{"formula": "beta1-Cu3Al", "sg": "Fm-3m", "case": "Zn substituting for Cu (next to 8 Cu), 4.17% Zn", "xc": "PBEsol", "DOS near EF (about ±0.4 eV) [states/eV per atom]": 0.273}
{"formula": "AuAgCuIn3", "sg": "C2/m", "xc": "r2SCAN", "DOS near EF (about ±0.4 eV) [states/eV per atom]": 0.314}